Calculated properties

Formula, Symmetry, Theory, Average distance between Ga and its 12 nearest neighbours [Å]
La3Ag2NiGaSn2, Amm2, r2SCAN, 3.160